DFT results

Task: estimate the r2SCAN ΔSCF result for a Ga atom (neighbours O at 1.83, 1.86 and 1.96 Å; H at 1.55 Å; nearest metal Ga at 3.06 Å; 1.55 Å from the defect) at an O vacancy holding one H (charge -1; as H on metal; the missing O was bonded to 2 Ga and 1 Zn; nearest metals Ga at 2.0 Å, Ga at 2.2 Å, In at 2.6 Å, Zn at 2.6 Å and Ga at 3.3 Å) in amorphous InGaZnO4 of low density (5.24 g/cm³) (remark: not checked against measurements; a learned potential made the glass; it may ionize in a larger cell; metals trap two of the electrons, and in HSE06 such forms are almost never as stable as charge +1; without the cell's charged background, about 0.2 eV higher per unit of positive charge).
Answer: ΔBE(Ga 2p) relative to the Ga mean in the defect-free film -0.36 eV

Task: estimate the B2GP-PLYP-D3(BJ)//ωB97X-D3(BJ) result for the PO2⁺ + OH + 2e⁻ channel in electron ionization of gas-phase PO2(OH) (remark: not checked against measurements).
Answer: thermochemical threshold at 0 K 15.17 eV

Task: estimate the B3LYP-D4/C-PCM result for the aqueous cleavage of the Sn-O bond of Sn(CH3)(OH)2-OSn(OH)2CH3 (a cluster model of a tin-oxo resist) by acetic acid (3 further explicit waters, etchant at 1 mol/L, a path on which the metal first binds the new group) (remark: this method missed its lab check; rough, as its top isn't a saddle; the metal has fewer neighbors than in many solids, so may react far more easily than its film; the metal may hold too few waters; ωB97M-V's barriers on metals are below measured ones; forms with a further bridge, which can be much lower, were left out).
Answer: Gibbs free energy at 25 °C of the upper point relative to the lower point (points taken from the ωB97M-V barrier) 30.5 kJ/mol

Q: What does rev-vdW-DF2 give for splitting of chemisorbed TaI2 into adsorbed TaI and an iodine adatom on Al-terminated Al3Ta(110) (remark: this method missed its lab check)?
A: The E_TS − E_IS, with the adsorbed reactant as initial state is 0.68 eV.